At the HSE06 on r2SCAN geometries level, an In atom (neighbours O at 2.15, 2.20, 2.27, 2.28, 2.32 and 2.42 Å; nearest metal Zn at 3.16 Å; 2.58 Å from the defect) at an O vacancy (charge +1; the missing O was bonded to 3 In and 1 Zn; nearest metals In at 2.1 Å, Zn at 2.2 Å, In at 2.6 Å, In at 3.1 Å and In at 3.3 Å) in InGaZnO4 (amorphous, quench rate = 3 K/ps) (remark: not checked against measurements; a learned potential made the glass; it may ionize in a larger cell; this method's Ga and In couplings were 30 to 70% too small in two measured radicals; the isotropic part lacks core polarization; this form is never the stable one in HSE06) shows a ¹¹⁵In hyperfine tensor average (A_xx + A_yy + A_zz)/3 of 587 MHz, a principal ¹¹⁵In hyperfine coupling constant of least magnitude of 579 MHz, an A_mid(¹¹⁵In) (hyperfine principal value of intermediate magnitude) of 580 MHz and a ¹¹⁵In hyperfine interaction along the principal axis of strongest coupling of 603 MHz.